First-principles data

Pd₄In₃Sb [Cmmm], on the lattice of Au4In3Sb
functional: r2SCAN
remark: doubtful
DOS near EF (about ±0.2 eV): 0.532 states/eV per atom

Ti₃Ru [Fm3̄m]
functional: r2SCAN
theoretical bandgap: 0.00 eV

EuAuTeF [P4/nmm]
functional: r2SCAN
net spin moment: 1.75 μ_B/atom

Na2O [P42/mnm]
functional: PBEsol
Voigt–Reuss–Hill shear modulus: 19.53 GPa
Hill Young's modulus EH: 50.55 GPa
C11: 48.12 GPa
C12: 38.62 GPa
C13: 27.10 GPa

Sn6CuTeSe [P-6]
functional: HSE06
theoretical bandgap: 0.00 eV

Mg₃ZnPb₂S₄Se₂ [P1], -1.5% biaxial strain in the (001) plane
functional: PET-OMat-S (machine-learned potential)
strain energy: 1.613 meV per atom
mean biaxial stress (tension positive): -0.636 GPa

In4Pd2GaAl [P-6m2]
functional: r2SCAN
E_form: -0.22 eV/atom

LuTaS₄ [P2/m]
functional: r²SCAN+D3(BJ)
avg. NN distance at the Lu site (6 neighbors): 2.630 angstrom

MoOs₃ [Pmmn]
functional: HSE06
DOS near EF (about ±0.2 eV): 0.626 states/eV per atom

dry ice (carbon dioxide), +3% uniaxial strain along [110], other dimensions held
functional: rev-vdW-DF2
electron band mass: 0.72 m0

Mn3B7O13Br [F-43c], spins 120° order
functional: LDA
maximum site-projected spin moment: 4.566 μB
energy difference ΔE with respect to the FM-initialised solution: -3.059 meV per Mn atom

InAlPSb [P-4m2]
functional: PBEsol
bulk elastic modulus: 59 GPa

MoCr3Al2C2 [P3m1], +1% biaxial strain in the (10-10) plane
functional: PBEsol
cell volume per atom: 11.5 A^3/atom

CS₂ (carbon disulphide) [Pbcn], at 1 GPa
functional: HISS
theoretical bandgap: 3.94 eV

Sn2ZrSe5Te [P3m1]
functional: OFR2
remark: doubtful: it includes the strain energy of another functional's geometry
E_form: -0.69 eV/atom

Dy₆Al₂O [Fm3̄m]
functional: MACE-MPA-0 (machine-learned potential)
cell volume per atom: 24.7 A^3/atom

Ir₈Si [I4/mmm]
functional: PBEsol
E_form: -0.01 eV/atom

Mg7Sn [P-6m2]
functional: HSE06
E_form: -0.05 eV/atom

EuOBr (europium(III) oxybromide) [P4/nmm], +1.6% uniaxial strain along [001]
functional: rev-vdW-DF2+SOC
net spin moment: 1.99 μ_B/atom

TaPdTe₄ [Cm], -1% biaxial strain in the (100) plane
functional: r²SCAN+rVV10
theoretical bandgap: 0.00 eV

Ag₂ZnSiO₄ [I4̄]
functional: r2SCAN
theoretical bandgap: 0.85 eV

ZnSe (zinc(II) selenide)
functional: GW (G₀W₀@PBEsol)
theoretical bandgap: 2.36 eV
measured: band gap 2.58 eV (298 K, direct)

InGa₃Al₃P₇ [R3m]
functional: r2SCAN
C13: 42.12 GPa
C33: 175.7 GPa
C44: 44.30 GPa
ν_VRH: 0.253
hardness (Vickers, empirical estimate): 7.618 GPa
polycrystalline longitudinal elastic wave velocity vl: 6.611 km/s

TiNiPb [F-43m], on the lattice of TiPtPb
functional: r2SCAN
nearest-neighbor distance averaged over all atoms: 2.727 angstrom
avg. NN distance at the Ni site (8 neighbors): 2.727 angstrom

Mg₂Ir₃Ga [R3̄m]
functional: TPSS
DOS near EF (about ±0.2 eV): 0.889 states/eV per atom

C₂H₆Cl₅SeTa [Cmc2₁], +3.38% shear strain between [001] and [100]
functional: LDA
directionally averaged hole effective mass (harmonic mean): 4.029 m0

HgInAs [C2/m], +2.4% uniaxial strain along [001]
functional: PBEsol
lattice parameter a: 5.848 angstrom
length of lattice vector b: 5.710 angstrom
lattice parameter c: 9.088 angstrom
mass density: 9.168 g cm⁻³
nearest-neighbor distance averaged over all atoms: 2.783 angstrom
shortest center-to-vertex distance in the As coordination polyhedron: 2.585 angstrom

ScSbSTe₂ [Imm2]
functional: OFR2
DOS near EF (about ±0.2 eV): 0.451 states/eV per atom

OsMn2Al3 [P4/mmm]
functional: SevenNet-0 (machine-learned potential)
Voigt–Reuss–Hill shear modulus: 40.19 GPa
Hill Young's modulus EH: 105.8 GPa
C11: 104.3 GPa
C12: 87.26 GPa
C13: 86.97 GPa
C33: 140.8 GPa

Mg₂NiAl [P6₃/mmc], +1.5% uniaxial strain along [1-100], other dimensions held
functional: PET-OMat-S (machine-learned potential)
strain energy: 1.546 meV per atom
σ (uniaxial, tension positive): 1.927 GPa

WSSe [Cm]
functional: r²SCAN+D3(BJ)
avg. NN distance at the W site (6 neighbors): 2.468 angstrom

MgHg₄STe₄ [I4̄m2]
functional: PBEsol
cell volume per atom: 32.4 A^3/atom